Crystal, Space group, Case, Theory, Remark, Result
Mn-Zn-Ga compound Mn2ZnGa, P4/mmm, -, GGA-PBEsol, -, volume per atom 12.7 Å^3/atom
lanthanum antimonide LaSb, P63/mmc, -, GGA-PBEsol, -, ΔE relative to Pm-3m 74.79 meV atom⁻¹
La2Pt3ZnSn4, P-4m2, +1.5% biaxial strain in the (001) plane, GGA-PBEsol, -, volume per atom 22.5 Å^3/atom
lithium vanadium oxide Li3VO4, I-43m, -, SevenNet-0 (machine-learned potential), -, Voigt–Reuss–Hill shear modulus 39.51 GPa; VRH Young's modulus 100.3 GPa; elastic stiffness c11 99.92 GPa; elastic stiffness c12 58.80 GPa; elastic stiffness c44 61.07 GPa; VRH Poisson's ratio 0.269
C12H14Cl4N4O2Pt, P-1, at a pressure of 3 GPa, r2SCAN+D3(BJ), -, conduction-band effective mass 2.78 m_e
Sr2Ni2As2N, C2/m, [001] axis strained uniaxially by +2%, GGA-PBEsol, -, density of states N(E) averaged over approximately E_F ± 0.2 eV 0.612 states/eV per atom; E_strain 2.428 meV atom⁻¹; stress along the uniaxial loading direction (positive for tension) 2.037 GPa
Li3Sn, Fm-3m, -, PET-OMat-S (machine-learned potential), -, B_0 29 GPa
ZnAl4As4Te, R3m, -, r²SCAN, -, formation energy from the elements -0.59 eV atom⁻¹
CH7F5N6O2S, P-1, at a pressure of 2 GPa, rVV10, -, lowest optical phonon frequency at Γ (imaginary shown as negative) 50.17 1/cm
CdSnGeO5, C2/c, -, r²SCAN, -, formation energy from the elements -1.75 eV atom⁻¹
thulium thallium telluride TmTlTe2, R-3m, -, HSEsol, not the ground state, calculated energy band gap 0.00 eV
Li3NbS2Se2, Cc, Cc atomic arrangement with 67% mixed pairs, HSE, -, volume per atom 29.4 Å^3/atom